{"formula": "Y2AgAuO4", "sg": "P-6m2", "xc": "r2SCAN", "Δa/a (%) per 1% ΔV/V": 0.42, "percentage change in lattice constant c for a volume change of 1%": 0.15}
{"formula": "NaPTeO5", "sg": "P-1", "case": "holes", "xc": "r²SCAN with spin–orbit coupling", "thermoelectric power at 900 K and a carrier density of 1e+18 cm⁻³ [uV/K]": 762, "thermoelectric power at 900 K and a carrier density of 1e+19 cm⁻³ [uV/K]": 564, "thermoelectric power at 900 K and a carrier density of 1e+20 cm⁻³ [uV/K]": 366, "thermoelectric power at 900 K and a carrier density of 1e+21 cm⁻³ [uV/K]": 169}